MgLu₂TiO₆ (magnesium lutetium titanium oxide) in P2₁/c, Fe on the Ti site (Fe_Ti), substitution level 1/4 by r2SCAN+rVV10 => ΔE_sub 6.08 eV
Hf₁₀VSnSb₄ (hafnium vanadium tin antimonide) in C2, Ta on the Hf site (Ta_Hf) (6-fold site), substitution level 1/20 by PET-MAD-S 1.6 (machine-learned potential) => ΔE_sub 0.45 eV
BaPt₂Ga₂ intermetallic in I4/mmm, Sr on the Ba site (Sr_Ba), substitution level 1/5 by DFT (PBEsol) => ΔE_sub -0.17 eV
TaSnS3Se in P3m1, N substituting for S (site 2 of 3), 1 in 12 by r2SCAN+D3(BJ)-ATM (remark: doubtful) => ΔE_sub 2.43 eV
Fe2Al3Si in Fd-3m, Tl substituting for Al, 1 in 12 by DFT (r2SCAN) => ΔE_sub 2.40 eV
AsB₃P₂ in Pmm2, Be on the B site (Be_B) (site 2 of 4), substitution level 1/12 by MACE-MPA-0+D3(BJ) (machine-learned potential) => ΔE_sub 0.77 eV
Ca₂Cl₂NiO₁₀Te₄ in P1̄, Bi on the Te site (Bi_Te) (4-fold site), substitution level 1/8 by TM (remark: doubtful: it includes the strain energy of another functional's geometry) => ΔE_sub 0.41 eV
SrPt₂CuGa intermetallic in I4̄m2, Ag on the Cu site (Ag_Cu), substitution level 1/5 by DFT (PBEsol) => ΔE_sub 0.27 eV
As₂GaIn₃Sb₂ in Pmm2, Pb on the In site (Pb_In) (site 2 of 2), substitution level 1/12 by DFT (LDA) (remark: doubtful: it includes the strain energy of another functional's geometry) => ΔE_sub 0.94 eV
Mg₂S₇SeZn₆ in Cm, In on the Zn site (In_Zn) (site 1 of 6), substitution level 1/12 by vdW-DF-C09 (remark: doubtful: it includes the strain energy of another functional's geometry) => ΔE_sub 1.50 eV
CaGe2O5 in P-1, Ti substituting for Ge (site 2 of 3), 1 in 12 by DFT (r2SCAN) => ΔE_sub -4.70 eV
Al₇AsP₆ in Imm2, Sn on the Al site (Sn_Al) (site 1 of 4), substitution level 1/14 by r2SCAN+D3(BJ)-ATM => ΔE_sub 2.30 eV
Sr3MnN3 in P63/m, B substituting for N, 1 in 12 by MACE-MPA-0 (machine-learned potential) => ΔE_sub 2.98 eV
CsMg₂Cd₂As₃ (cesium magnesium cadmium arsenide) in Pmmm, In on the Cd site (In_Cd), substitution level 1/8 by MACE-MPA-0 (machine-learned potential) => ΔE_sub 0.33 eV
As₃PRu₂ in Pm, Pb on the P site (Pb_P), substitution level 1/4 by TM (remark: doubtful: it includes the strain energy of another functional's geometry) => ΔE_sub 2.46 eV
Al₂As₇Ga₆Sb in Pmm2, S on the As site (S_As) (site 3 of 4), substitution level 1/14 by DFT (r2SCAN) => ΔE_sub 0.54 eV